The Be–Ge complex (Be_Si–Ge_Si) in 4H-silicon carbide (4H structure, charge state -2, at the silicon site coordinated by 4 carbon atoms at 1.89 to 1.90 Å) was studied in r2SCAN (remark: such values missed their lab check), where its initial-state C 1s binding-energy shift from the perfect crystal (one atom 1.1 Å from the defect's centre) equals -1.58 eV, its initial-state C 1s binding-energy shift from the perfect crystal (mean over 2 atoms 2.4 Å from the defect's centre) equals -1.71 eV, its initial-state C 1s binding-energy shift from the perfect crystal (mean over 2 atoms 2.5 Å from the defect's centre) equals -0.65 eV, its initial-state Si 2p binding-energy shift from the perfect crystal (mean over 2 atoms 2.6 Å from the defect's centre) equals -0.99 eV, its initial-state Si 2p binding-energy shift from the perfect crystal (mean over 2 atoms 2.7 Å from the defect's centre) equals -0.99 eV and its initial-state C 1s binding-energy shift from the perfect crystal (one atom 3.3 Å from the defect's centre) equals -1.74 eV.